Simulation summary

| compound | symmetry | system | method | result | expt. |
|---|---|---|---|---|---|
| Si₇C₂Ge₅ | No. 5 | - | PBEsol | computed widest gap near the Fermi level 0.383 eV; computed gap between filled and empty levels 0.383 eV | - |
| Sc₆In₂O(111) slab | No. 225 | 20.5 Å thick film | HSE06 | work function 3.9 eV | - |
| CoPd | No. 156 | - | LDA+SOC | density of states within about 0.4 eV of the Fermi level 1.181 states/eV per atom; largest spin moment on one atom 1.788 μB; largest orbital moment on one atom, in size 0.106 μB | CoPd (phase not stated): ordered moment = 2 μB (for Co, neutron diffraction) |
| CaLa₂ZrO₆ | No. 148 | - | HISS+SOC | computed band gap 6.7 eV | - |